| crystal | space group | case | theory | result |
|---|---|---|---|---|
| BaCaMnO4 | I4mm | +1.5% [001] uniaxial strain, lateral dimensions fixed | MACE-MPA-0 (machine-learned potential) | energy relative to the unstrained cell 0.884 meV/atom; uniaxial stress, positive in tension 1.257 GPa |
| C2H8MnN2O4Te2 | P21/c | 8 GPa | revM11 | net moment 0.26 μB per atom |
| Sc4ZrTaCo6 | I4/mmm | - | DFT (PBEsol) | theoretical band gap 0.00 eV |
| MgNb5O12 | C2 | - | DFT (PBEsol) | density of states within about 0.4 eV of the Fermi level 0.248 states/eV per atom |